A neutral vacancy on the carbon sublattice (V_C) (site 2 of 5) in TaMo2Si2C5 in P3m1, #156 (40 atoms/cell) was studied in DFT (PBEsol), where its density of states within about 0.4 eV of the Fermi energy equals 0.477 states/eV per atom. Within optB86b-vdW, Hf3NiSi3 in C2/m, #12 is found to have a density of states within about 0.4 eV of the Fermi energy of 0.443 states/eV per atom. A neutral Al vacancy (next to 1 Ag, 6 Al and 4 Ni) in Ni2AgCuAl6 in P3m1 (40-atom cell) was studied in hybrid DFT (HSE06), where its density of states within about 0.4 eV of the Fermi energy equals 0.172 states/eV per atom. Au2Ga2Sb in P6_3/mmc, #194 was studied in WC, where its density of states within about 0.4 eV of the Fermi energy equals 0.359 states/eV per atom. Within DFT (r2SCAN), a hafnium substitutional on calcium (Hf_Ca) in CaTi2O4 in Cmcm, #63 (1/6 substitution) is found to have a density of states within about 0.4 eV of the Fermi energy of 0.449 states/eV per atom. Cr3Si-type V3As was studied in rMS-RPBEl, where its density of states within about 0.4 eV of the Fermi energy equals 0.727 states/eV per atom. Within DFT (r2SCAN), an antimony substitutional on germanium (Sb_Ge) in FeAlGe in I4mm, #107 (1/9 substitution) is found to have a density of states within about 0.4 eV of the Fermi energy of 0.188 states/eV per atom, a spin polarisation in the vicinity of the Fermi level of 83.23 %, a total magnetization of the cell of 10 μB and a largest atomic spin magnetic moment of 1.450 μB. Ti3VN4 in Cmmm, #65 was studied in SCAN, where its density of states within about 0.4 eV of the Fermi energy equals 0.478 states/eV per atom. A platinum substitutional on iridium (Pt_Ir) in Ti4IrAu in P4/mmm, #123 (1/4 substitution) was studied in hybrid DFT (HSE06), where its density of states within about 0.4 eV of the Fermi energy equals 0.357 states/eV per atom. Mg2Ga2Al3 in C2/m, #12 was studied in DFT (r2SCAN), where its density of states within about 0.4 eV of the Fermi energy equals 0.281 states/eV per atom. A neutral vacancy on the aluminum sublattice (V_Al) (site 3 of 3) in Mg5Al9 in R-3m, #166 (56 atoms/cell) was studied in HISS, where its density of states within about 0.4 eV of the Fermi energy equals 0.346 states/eV per atom. A neutral vacancy on the niobium sublattice (V_Nb) in K3TiNb2O9 in P-3m1, #164 (30 atoms/cell) was studied in hybrid DFT (HSE06), where its density of states within about 0.4 eV of the Fermi energy equals 0.249 states/eV per atom.